Computed values

According to DFT (r2SCAN), a Pd₂As/Ge(110) Schottky junction has an energy per unit interface area of 0.27 J m-2.

According to r²SCAN with HSE06 band edges, a TiAl/CdSe(101̄0) Schottky junction (remark: this method failed a lab check: a barrier's change between two contacts on one III–V crystal; this method failed a lab check: a barrier's change between two nitrides or other such compounds on Si or Ge) has an n-type barrier height of -0.20 eV and a p-type barrier height of 1.61 eV.